compound & symmetry & functional & remark & E_form [eV atom⁻¹] \\
\hline
WSi2C3 & P3m1 & PET-OMAD-S (machine-learned potential) & - & 0.12 \\
SnPb3 & Pm-3m & PBEsol & - & 0.00 \\
GaScY2N4 & Pmmm, no. 47 & PBEsol & - & -1.34 \\
Al3GaInN5 & Imm2, no. 44 & r2SCAN & - & -1.07 \\
Ga2S2Te & Cc, no. 9 & PBEsol & - & -0.52 \\
Ag7Ni & Fm-3m, no. 225 & LDA & - & 0.09 \\
Al2Ir & P-62m, no. 189 & MS-B86bl & - & -0.78 \\
PbMgCs2Se3S & Cm, no. 8 & HSE06 & - & -0.97 \\
Rb3K3Te2SSe3 & R3 & LDA & - & -0.91 \\
Bi2In2CoAg & F222, no. 22 & r2SCAN & - & 0.20 \\
PtLaP & P6_3/mmc, no. 194 & PBEsol & - & -1.42 \\
Cu2Ag3V & P4/mmm, no. 123 & PET-MAD-S 1.6 (machine-learned potential) & not the ground state & 0.23 \\
Ti2ZrHfGe2Si6 & C2, no. 5 & HSE06 & - & -0.50 \\
In2GeS & I-42d, no. 122 & PET-MAD-S 1.6 (machine-learned potential) & - & -0.33 \\
Sn2Pb3S2Te3 & Cm & PBEsol & - & -0.39 \\
TaMgI4 & R-3m, no. 166 & LDA & doubtful: it includes the strain energy of another functional's geometry & -0.81 \\
TaFeSe3 & P2_1/m, no. 11 & MS-B86bl & not the ground state; doubtful: it includes the strain energy of another functional's geometry & -0.53 \\
InSc3S & Pm-3m, no. 221 & r2SCAN & - & -1.06 \\
ordered Ta0.25Nb1.75Pt & I4mm, no. 107 & r2SCAN+SOC & - & -0.42 \\
In2B2N3As & Pmm2, no. 25 & BEEF-vdW & - & 0.17 \\
Al5CuPt2 & Pm, no. 6 & HSE06 & doubtful: it includes the strain energy of another functional's geometry & -0.61 \\
Al2SnSi3O11 & P1 & SevenNet-0+D3(BJ) (machine-learned potential) & - & -2.63 \\
ZrTiF6 & Fm-3m & PBEsol & not the ground state & -3.39 \\
Ba2Au3Ga & Pmm2 & BEEF-vdW & - & -0.73 \\